First-principles data

Within r²SCAN, the (10-10) surface of Ba2Ag in P-3m1 (4.1 Å film) is found to have an average nearest-neighbor distance of 3.252 Å, a film thickness (nucleus to nucleus) of 2.005 Å and a separation of the closest pair of atoms of 3.252 Å. Ti2MoCu(110) in P4/mmm, No. 123 (6.7 Å thick film) was studied in r²SCAN, where its average nearest-neighbor distance equals 2.610 Å, its film thickness (nucleus to nucleus) equals 4.376 Å and its separation of the closest pair of atoms equals 2.593 Å.